1. Na6Al2As3P (Cm, no. 8): HSE06 hybrid DFT (remark: doubtful: it includes the strain energy of another functional's geometry) mixing energy relative to Na3AlAs2 and Na3AlP2 in the Ibam structure 0.852 meV per atom